Calculated properties

Formula & Symmetry & Method & Remark & Energy of mixing from Nb8Pt and Nb8Cu in the Fmmm structure [meV/atom] \\
\hline
Nb-Cu-Pt compound Nb$_{16}$CuPt & Cmmm & HSE06 hybrid DFT & doubtful: it includes the strain energy of another functional's geometry & 2.094 \\